r²SCAN gives an added Y atom in a-TaC (geometry-optimized from the largest cavities, site average) (remark: a learned potential made the glass) a Bader charge of Y (at rest) of 1.64 e, a Bader volume of Y (at rest) of 13.1 Å³, a magnetic moment of Y (at rest) of 0 μB and a distance from Y to its nearest atom (at rest) of 2.34 Å. r2SCAN+rVV10//rev-vdW-DF2 predicts that Ir(hfac)(CO)2 adsorbed on Ir(111) precovered with 15.5 Zn per nm² (1.61 nm² cell, hfac: hexafluoroacetylacetonate) (remark: the same calculation in rev-vdW-DF2 missed its lab check on clean surfaces) has an adsorption energy (negative if bound) of -1.70 eV.